Simulation summary

Task: estimate the r2SCAN+rVV10 result for SiMe3Cl adsorbed on amorphous SiO2 with 4.1 Si-CH3 per nm² (molecularly adsorbed at 0.69 per nm²) (remark: one small patch, and a learned potential made the glass).
Answer: net atoms-in-molecules (Bader) charge on the adsorbate 0.01 e and change in vacuum level on adsorption 0.10 eV

Task: estimate the optB88-vdW//r2SCAN+rVV10 result for tetrakis(tert-butoxo)hafnium adsorbed on a full inhibitor layer of butanal (bound by butanal → C4H8O*; 0.9 per nm²) on a-Si3N4 with 4.3 NH2/nm² and 4.3 NH/nm² (surface cell area 1.16 nm²) (remark: not checked against measurements; crowded by its periodic images; one patch of a glass that a learned potential made; the slab has a lower form).
Answer: adsorption energy for molecular (undissociated) adsorption, negative if favourable -1.86 eV

Task: estimate the LAK on r2SCAN geometries result for a Ga atom (neighbours O at 1.86, 1.90, 1.91 and 1.94 Å; nearest metal Zn at 2.94 Å; 2.05 Å from the defect) at an O vacancy (charge +1; the missing O was bonded to 2 In and 2 Ga; nearest metals In at 2.0 Å, Ga at 2.1 Å, Ga at 2.3 Å, In at 2.6 Å and Zn at 2.9 Å) in non-crystalline InGaZnO4 (remark: not checked against measurements; a learned potential made the glass; it may ionize in a larger cell; the isotropic part lacks core polarization; this form is never the stable one in HSE06).
Answer: Fermi contact term of the ⁶⁹Ga nucleus 258 MHz, ⁶⁹Ga principal hyperfine coupling (smallest in magnitude) 232 MHz, intermediate-magnitude principal value of the ⁶⁹Ga hyperfine tensor 234 MHz and principal value of A(⁶⁹Ga) with the largest magnitude 309 MHz

Task: estimate the r2SCAN meta-GGA result for NiGa5 (#140) (r²SCAN geometry).
Answer: ⟨vF⟩ 9.57 ×10⁵ m/s

Task: estimate the DFT (PBEsol) result for Zr at the Cu(111)/TaN(0001) coincidence interface with Ta-terminated WC-type TaN (A = 0.66 nm² per solute, coincidence lattice of 4:3 surface meshes, azimuthal rotation 30°, TaN strained by -0.6% and -0.6%) (remark: the same calculation in r2SCAN missed its lab check; an idealized interface, with no sites tried inside the TaN; the conductor would break within itself first).
Answer: Rice-Wang ΔW_sep per solute, solute retained on the cleaved Cu surface (< 0 embrittling) -0.12 eV

Q: What does LDA on r2SCAN+rVV10 geometries give for Ga substituting for Zr at the 180° domain wall on (010) in ferroelectric orthorhombic (Pca2_1) ZrO2 (tetragonal order reversed and polar layers in registry across the DW (local Pbca structure), defect charge -1, site (0, 0, 0) of the nonpolar reference cell, 1 defect/54 Å² of DW, DW propagation by O displacement across the cation plane) (remark: not checked against measurements; uncorrected for its images' field, which can attract the wall)?
A: The Ea for the wall step through the defect, easier direction is 0.619 eV, the domain-wall step barrier through the defect, harder direction is 0.746 eV, the maximum cumulative energy rise as the domain wall passes the defect, easier direction is 0.819 eV and the maximum cumulative energy rise as the domain wall passes the defect, harder direction is 0.820 eV.

Q: What does PBEsol ΔSCF on r2SCAN+rVV10 geometries give for a C atom (in CH3; bonded to 3 H, and to Ir of the surface) of the adsorbed product of the step InMe3 → InMe2* + Me* on clean Ir(111) surface (surface concentration Γ = 0.98 nm⁻²) (remark: not checked against measurements; the product may have lower forms)?
A: The EB(C 1s) + Φ(adsorbate-free surface) − EB(C 1s, C bonded to 3 H and In in gas-phase InMe3) is -0.92 eV.

Task: estimate the r2SCAN molecular dynamics result for one impact of a neutral 25 eV Ar atom on pristine Si(100) in the p(2×2) asymmetric-dimer structure (incident along the normal, aimed at a point 0.1 Å from the middle of the widest gap between the top atoms, on a line that passes 2.00 Å from Si 1.4 Å below the top and 0.10 Å from Si 2.7 Å below the top, slab at 0 K, depths below the host's highest atom, negative above it) (remark: one trajectory, not a mean).
Answer: kinetic energy (KE) of the bombarding particle after 1.2 fs 25.03 eV, kinetic energy (KE) of the bombarding particle after 7.1 fs 24.98 eV, kinetic energy (KE) of the bombarding particle after 13 fs 24.68 eV, kinetic energy (KE) of the bombarding particle after 19 fs 23.51 eV, kinetic energy (KE) of the bombarding particle after 25.3 fs 19.93 eV and kinetic energy (KE) of the bombarding particle after 32.4 fs 12.51 eV

Q: What does r2SCAN+rVV10//rev-vdW-DF2 give for the (112) face of NbAl3 (niobium trialuminide) (#139) (axes: 3.8 × 3.8 × 8.6 Å) (remark: not checked against measurements)?
A: The surface energy σ is 2.03 J/m2.

Task: estimate the PBE0-D3(BJ) result for gaseous Pb(NEt2)2.
Answer: shortest Pb–N bond distance between the central atom and a ligand 2.144 Å, longest Pb-N bond length, centre to ligand 2.158 Å, partial charge on the central Pb from IAO population analysis 0.65 e and net Bader charge on the Pb center 1.01 e

Task: estimate the HISS result for an N dangling bond (backed by three Ga) near the interface of SiO2 on the polar faces of Al0.25Ga0.75N (1.0 Å into the Al0.25Ga0.75N from interface 2, the N face, (000-1), of Al0.25Ga0.75N against SiO2, total charge 0, reaction: N• + H2 → N-H + H) (remark: one path at one site in one model; not checked against measurements).
Answer: initial-state energy relative to the isolated neutral dangling bond and gas-phase H2 0.75 eV, transition-state energy, ETS, with the bare neutral dangling bond and H2 in the gas phase as the energy zero 1.29 eV, energy change from the isolated neutral dangling bond and gaseous H2 to the final state 0.18 eV and energy of the separated products relative to the separated reactants -0.15 eV

Q: What does r2SCAN meta-GGA give for a Zn atom (bonded to 4 O; 2.65 Å from the defect) at interstitial H (charge -1; as H on metal; nearest metals Zn at 1.6 Å, Zn at 2.0 Å, Zn at 2.5 Å, Zn at 2.7 Å and Zn at 3.1 Å) in In-Ga-Zn oxide (amorphous, 1:1:4 metal atomic ratio) (remark: not checked against measurements; a learned potential made the glass; usually not the lowest form at this charge; without the cell's charged background, about 0.2 eV higher per unit of positive charge; with the core hole its sign may differ)?
A: The Zn 1s BE shift (initial state only) vs. mean Zn BE of the defect-free film is -0.37 eV and the initial-state zinc 1s core-electron binding energy minus that of the same atom without the defect is 0.00 eV.

Q: What does detailed balance with unit sticking on rev-vdW-DF2 give for the C2H4/Co(0001) adsorption system (remark: this method missed its lab check on binding energies)?
A: The log10 k_des (s⁻¹) at 200 °C is 4.5, the log10 k_des (s⁻¹) at 300 °C is 6.6 and the log10 k_des (s⁻¹) at 400 °C is 8.0.

Task: estimate the ωB97X-D3(BJ) result for the gas-phase reaction between OsO4 and HCl yielding the addition product OsO3(OH)Cl.
Answer: ΔSr(T = 298 K, P = 1 bar) -124.9 J/(mol K) and ZPE contribution to the enthalpy of reaction 16.2 kJ mol⁻¹

Q: What does B2GP-PLYP-D3(BJ)//ωB97X-D3(BJ) give for gaseous RhCp(thf)⁻ (quartet, in loosely held pieces, anion of: (cyclopentadienyl)(tetrahydrofuran)rhodium) (remark: a ground state's spin is unsure)?
A: The electronic energy of the S = 1/2 state relative to the S = 3/2 state is 0.46 eV.

Task: estimate the PBEsol on HSE06 geometries result for the mean line of the regular Si atoms inside the amorphous SiO2 in a stack of monoclinic HfO2(001) on amorphous SiO2 (remark: one small model of the interface; the frozen core made Si's shifts 12% too large in test molecules).
Answer: 1σ site-to-site variation in initial-state ΔBE(Si 2p) 0.18 eV